Computed values

orthorhombic Si4CGe3 (Pmm2) was studied in r2SCAN meta-GGA, where its average DOS within approximately ±0.4 eV of the Fermi level equals 0.062 states/eV per atom. Within HSE06 hybrid DFT, Lu4SnGe3O14 (R-3m) is found to have a photon energy at which the absorption coefficient reaches 10 μm⁻¹ of 6.379 eV, a reflectance at 589 nm of 10.54 %, a refractive index at a wavelength of 589 nm of 1.961, an absorption index k at 589 nm of 0.000, a refractive index at a wavelength of 193 nm of 2.412 and an absorption index k at 193 nm of 0.162. a (101)-oriented tetragonal CaCo2Sn2 surface (I4/mmm) (11.7-Å-thick slab) was studied in WC, where its work function Φ equals 4.0 eV. Within r2SCAN meta-GGA, a (100)-oriented orthorhombic Hf2Ga2Al surface (Fdd2) (9.3-Å-thick slab) is found to have a work function Φ of 4.1 eV. A neutral Ta vacancy in HfZrTa4 (F-43m) (24-atom cell, from the pure elements) was studied in DFT (PBEsol), where its formation energy E_f equals 1.3 eV. a (110)-oriented tetragonal RhCo3 surface (P4/mmm) (3.6-Å-thick slab) was studied in DFT-LDA, where its work function Φ equals 4.8 eV. Within r2SCAN meta-GGA, trigonal Pt5Cu7 (P3m1) is found to have a lattice parameter along the a axis of 2.688 Å and a lattice parameter c of 25.56 Å. The neutral V_C defect (site 3 of 6) in orthorhombic Nb2W3MoC6 (Pmm2) (48 atoms/cell) was studied in r2SCAN+SOC, where its average DOS within approximately ±0.4 eV of the Fermi level equals 0.408 states/eV per atom.